{"compound": "MoSeTe", "space_group": "C2/m", "method": "TM", "density of states within about 0.2 eV of the Fermi level [states/eV per atom]": 0.305}
{"compound": "AgPtCu2 intermetallic", "space_group": "P2/c", "system": "(001) plane strained biaxially by +2%", "method": "r2SCAN meta-GGA", "density of states within about 0.2 eV of the Fermi level [states/eV per atom]": 0.362, "energy relative to the unstrained cell [meV/atom]": 8.667, "mean in-plane stress, positive in tension [GPa]": 4.691}
{"compound": "Zr5MoCu2 intermetallic", "space_group": "I4/mmm", "system": "cell parameters taken from Ti5MoCu2", "method": "DFT (PBEsol)", "density of states within about 0.2 eV of the Fermi level [states/eV per atom]": 0.834}
{"compound": "TiPt2S2Se4", "space_group": "P-3m1", "method": "vdW-DF-cx", "density of states within about 0.2 eV of the Fermi level [states/eV per atom]": 0.300}
{"compound": "V2Co3Pt", "space_group": "C2", "method": "SOGGA11", "density of states within about 0.2 eV of the Fermi level [states/eV per atom]": 1.483, "spin polarisation near the Fermi level [%]": -36.04, "largest spin moment on one atom [μB]": 0.907}
{"compound": "YNi2Ga intermetallic", "space_group": "P6_3/mmc", "system": "(0001) plane strained biaxially by -1.5%", "method": "r2SCAN meta-GGA", "density of states within about 0.2 eV of the Fermi level [states/eV per atom]": 0.558, "energy relative to the unstrained cell [meV/atom]": 6.553, "mean in-plane stress, positive in tension [GPa]": -4.049}
{"compound": "Hf2FeIr", "space_group": "P4/mmm", "method": "DFT (PBEsol)", "density of states within about 0.2 eV of the Fermi level [states/eV per atom]": 0.550, "mean Fermi velocity [10⁵ m/s]": 5.442, "spin polarisation near the Fermi level [%]": 45.04, "largest spin moment on one atom [μB]": 1.037, "magnetocrystalline anisotropy per volume (positive for an easy axis) [MJ/m³]": -0.189, "orbital moment of the most magnetic element [μB]": 0.020}
{"compound": "NbO2", "space_group": "I41/amd", "system": "-1.5% biaxial strain in the (001) plane", "method": "DFT (PBEsol)", "density of states within about 0.2 eV of the Fermi level [states/eV per atom]": 0.223, "energy relative to the unstrained cell [meV/atom]": 12.88, "mean in-plane stress, positive in tension [GPa]": -12.12}